DFT results

| Formula | Space group | Functional | Result |
|---|---|---|---|
| In5Bi | Cmmm | DFT-r2SCAN | dNN(In–In) 3.27 Å; NN In–Bi separation 3.32 Å |
| Tl₂Mn₂NpSe₄ | C2/m | r²SCAN+rVV10 | magnetization M 0.00 μ_B/atom |
| La₂ZnSnS₅ | Cmc2₁ | DFT-r2SCAN | elastic stiffness constant C11 135 GPa; elastic stiffness constant C12 47.5 GPa; elastic stiffness constant C13 60.6 GPa; elastic stiffness constant C22 68.5 GPa; elastic stiffness constant C23 55.5 GPa; elastic stiffness constant C33 91.3 GPa |
| Y4In2CN | P-3m1 | DFT-r2SCAN | Re(ε) at 633 nm 1.7; imaginary part of the dielectric constant at a wavelength of 633 nm 10 |
| Ca3Au2Al7 | R-3m | DFT-r2SCAN | perceptual lightness L* 81; redness (a*) 2; CIELAB b* 1; C* (CIELAB color) 2 |
| β-Pb₃(PO₄)₂ | R3̄m | r²SCAN+rVV10 | electron effective mass for density of states calculations 2.0 m_e; effective density of states for electrons at T = 300 K 7e+19 per cm³; spacing of the two lowest CBs 0.89 eV; effective mass (holes) 1.8 m_e; valence-band density-of-states effective mass 7.4 m_e; effective valence band density of states (300 K) 5.1e+20 per cm³ |
| Sc2Nb2C3 | C2/m | DFT-r2SCAN | perceptual lightness L* 70; redness (a*) 3; CIELAB b* 0.00; C* (CIELAB color) 3 |
| RbPbYTe₃ | P2₁/m | r²SCAN+rVV10 | E_hull 83 meV per atom; atomisation energy per atom 3.82 eV per atom; mass per unit volume 5.43 g/cm³; formation energy with SOC -1.167 eV per atom |